We ran r²SCAN on a Ga atom (bonded to 4 O; 2.66 Å from the defect) at interstitial H (charge -1; as a hydroxyl; nearest metals Ga at 2.2 Å, Zn at 2.5 Å, Ga at 2.5 Å, Ga at 2.7 Å and Ga at 3.1 Å) in amorphous GaZnO_x (Ga/Zn = 5/1) (remark: such values missed their lab check; a learned potential made the glass; metals trap two of the electrons; includes a lasting rearrangement of the glass) and found that its C_Q(⁷¹Ga) is 16.1 MHz and its asymmetry parameter η of the electric field gradient tensor is 0.60.
When a Ga atom (bonded to 4 O at 1.84 to 1.87 Å) in amorphous InGaO_x (In/Ga = 1/5) (defect-free, quenched sample 4) is calculated with LAK on r2SCAN geometries (remark: such values missed their lab check; a learned potential made the glass), the C_Q(⁷¹Ga) is -20.6 MHz.